According to PBEsol, NaCeSe$_{2}$ (R$\bar{3}$m, #166) has a largest spin moment on one atom of 0.926 μB.

According to HSE06, a neutral Li interstitial in LiCrS$_{2}$ (C2/m, #12) (32-atom supercell) has a calculated gap between filled and empty levels of 0.000 eV, a net spin moment of the cell of 0.999 μB and a largest spin moment on one atom of 3.021 μB.

According to HSE06, a neutral Cr vacancy in V$_{6}$CrGe (Pm$\bar{3}$, #200) (32-atom supercell) has a density of states within about 0.4 eV of the Fermi level of 0.683 states/eV per atom.

According to HISS, a (100) film of ZrS (around 9 angstroms thick, outermost sulfur swapped out for selenium) has a work function of 3.42 eV.

At the r2SCAN level, Mg$_{7}$AuC$_{12}$ (P1, #1) (middle one of the dopant pairs) shows a shortest distance between the two Au atoms of 5.368 Å.

At the r2SCAN level, a neutral Zr vacancy in ZrNb$_{5}$N$_{6}$ (R32, #155) (48-atom supercell) shows a density of states within about 0.4 eV of the Fermi level of 0.277 states/eV per atom.

According to HSE06, a (11$\bar{2}$0)-oriented Sc$_{4}$Pd$_{2}$AuIn surface (R$\bar{3}$m, #166) (11.8 Å thick) has a density of states within about 0.2 eV of the Fermi level of 0.540 states/eV per atom.

According to PET-MAD-S 1.6 (machine-learned potential), Zr$_{2}$BTe (P6$_{3}$/mmc, #194) has an elastic constant C44 of 101.3 GPa, a Poisson's ratio (Hill average) of 0.202, a longitudinal speed of sound in a polycrystal of 5.733 km/s, a transverse speed of sound in a polycrystal of 3.504 km/s and an elastic Debye temperature of 429.5 K.

According to HSE12+SOC, Cd2HgSe2Te (Imm2) has a calculated smallest direct gap of 0.770 eV and a hole mass (harmonic mean over directions) of 0.155 m_e.

According to r2SCAN, a (11-20) film of SrPtAs (thickness t ≈ 11 Å (ordered-cell indices), Ba substitution at the outermost Sr sites) has a work function of 3.17 eV.

At the PBEsol level, a Ge dopant on a Sn site (site 1 of 2) in BaSrSn$_{2}$Se$_{4}$ (P2/m, #10) (sublattice concentration 1/8) shows a lattice constant a of 7.620 Å, a lattice constant b of 4.385 Å, a lattice constant c of 7.555 Å, a mean distance from the doped site to its 6 nearest neighbours of 3.083 Å and a change in volume per atom of 0.147 %.

According to PBEsol, a (010)-oriented HgZnSSe surface (Pm, #6) (10.1 Å thick) has an electron affinity of 4.45 eV.

At the HSE06 level, a Na dopant on a Co site in Co$_{2}$B (I4/mcm, #140) (sublattice concentration 1/16) (remark: doubtful: the cell isn't fully relaxed) shows a substitution energy of 2.36 eV.

According to r2SCAN+SOC, WIrRh (P21/m) has a density of states within about 0.2 eV of the Fermi level of 0.619 states/eV per atom.

According to LDA, a neutral Mg vacancy in Ca$_{2}$Mg$_{6}$Y (P6/mmm, #191) (27-atom supercell) has a density of states within about 0.4 eV of the Fermi level of 0.812 states/eV per atom.

At the MACE-MPA-0 (machine-learned potential) level, Ti substituting for Pb in rock-salt PbTe (Fm-3m) (1 in 16) shows a substitution energy of 0.18 eV.

According to r2SCAN, a (100)-oriented Ca$_{2}$Rh$_{2}$Sb surface (C2/c, #15) (19.2 Å thick) has a density of states within about 0.2 eV of the Fermi level of 0.348 states/eV per atom.

According to PBEsol+SOC, Tl2MnBr6 (Fm-3m) has a largest spin moment on one atom of 2.905 μB and a largest orbital moment on one atom, in size of 0.055 μB.

According to r2SCAN, a neutral vanadium vacancy (next to 5 Ru and 9 V) in V$_{2}$Ru (P$\bar{3}$m1, #164) (36-atom supercell) has a mean outward shift of the defect site's first shell of neighbours of -0.028 Å and a largest shift of a host atom of 0.064 Å.

At the HSE12s level, the (100) surface of Cu5Ge (C2/m) (7.6 Å film) shows a work function of 3.99 eV.

According to r2SCAN, a (100)-oriented CoNiInSb surface (P2$_{1}$, #4) (14.6 Å thick) has a density of states within about 0.2 eV of the Fermi level of 0.625 states/eV per atom.

According to PBEsol, a neutral Y antisite on the Ag site in Y$_{3}$Ag$_{3}$SnSe$_{8}$ (R$\bar{3}$m, #166) (30-atom supercell) has a density of states within about 0.4 eV of the Fermi level of 0.130 states/eV per atom.

According to DD-PBE0, a C dopant on an O site in gamma-Ni$_{2}$SiO$_{4}$ (with 3.12% carbon) has a calculated widest gap near the Fermi level of 2.296 eV, a calculated gap between filled and empty levels of 2.296 eV, a net spin moment of the cell of 30 μB and a largest spin moment on one atom of 1.672 μB.

At the r2SCAN level, a (11$\bar{2}$0)-oriented Pt$_{2}$NiAgAl$_{6}$ surface (P3m1, #156) (8.4 Å thick) shows a density of states within about 0.2 eV of the Fermi level of 0.310 states/eV per atom.